Simulation summary

CsAgBiCl6 in C2, (100) surface, 10.7 Å film / hybrid DFT (HSE06) (remark: doubtful: it includes the strain energy of another functional's geometry) / surface energy: 0.05 J/m²